Within RPBE//r2SCAN+rVV10, Br-adsorbed Rh(100) (θ = 13.9 Br/nm², initially adsorbate-free surface) (1.15 nm² supercell) (remark: a rebuilt layer, which a real surface needn't reach; its electronic state is in doubt; r2SCAN+rVV10 missed its lab check on level shifts) is found to have a work function of 5.31 eV and a change in work function from the unmodified surface of 0.39 eV. initially bare Ag(111), after adsorbing 6.9 H per nm² (0.86 nm² cell) was studied in RPBE//r2SCAN+rVV10 (remark: r2SCAN+rVV10 missed its lab check on level shifts), where its work function equals 4.50 eV and its change in work function from the unmodified surface equals 0.24 eV.